Calculated properties

| Compound | Space group | Case | Method | Remark | Result |
|---|---|---|---|---|---|
| BeZn2STe2 (10-10) | P63mc, No. 186 | 3.5-Å-thick slab | DFT-PBEsol | - | valence band maximum below the vacuum level 5.2 eV |
| ZrIrAs | P31m | neutral As vacancy (next to 3 Ir and 6 Zr), 27-atom cell | DFT (r2SCAN) | - | DOS near E_F (about ±0.4 eV) 0.537 states/eV per atom |
| CdI2-type CoBr2 | - | nanosheet, 1L | hybrid DFT (HSE06) | - | electron affinity χ 3.9 eV |
| Ag2SiSe3 | P21/c | (010) surface, 10.3 Å film | hybrid DFT (HSE06) | - | surface energy σ 0.2 J/m2 |
| In2Au2Sn (010) | P21/m, No. 11 | 9.4-Å-thick slab | DFT-PBEsol | - | work function φ 4.4 eV |
| InSn2Se4 (110) | I-42d, No. 122 | 7.0-Å-thick slab | hybrid DFT (HSE06) | - | DOS near E_F (about ±0.2 eV) 0.191 states/eV per atom |
| KLi2SbSe4 (100) | I-42m, No. 121 | 7.0-Å-thick slab | mBEEF | - | electron affinity χ 4.0 eV |
| ErTl | Pm-3m, No. 221 | - | DFT-PBEsol | - | magnetization M 1.2 μB per atom |
| Hf4Mn | I4/m, No. 87 | - | DFT-PBEsol | - | volume per atom 19 Å3/atom |
| HfAgGe2 (100) | P4/nmm, No. 129 | 5.8-Å-thick slab | DFT (r2SCAN) | - | average nearest-neighbor distance 2.681 Å; film thickness t from the outermost nuclear positions 4.243 Å; minimum distance between any two atoms 2.619 Å |
| Mg2CdHg4Te7 | R3m, No. 160 | neutral vacant Te site (site 3 of 7), supercell size: 42 atoms, reference: pure elements | r2SCAN+SOC | doubtful: it includes the strain energy of another functional's geometry | E_form 1.4 eV |
| V2MoMn | P4/mmm | neutral V-on-Mn antisite, 32-atom cell | DFT (r2SCAN) | - | DOS near E_F (about ±0.4 eV) 0.630 states/eV per atom |